| formula | symmetry | functional | energy above competing phases [meV/atom] | cohesive energy [eV/atom] | states at Fermi level [per eV per atom] |
|---|---|---|---|---|---|
| monoclinic ordered Ta₀.₅Nb₀.₅Se₃ | P2₁/m | r2SCAN+rVV10 | 22 | 4.67 | 0.23 |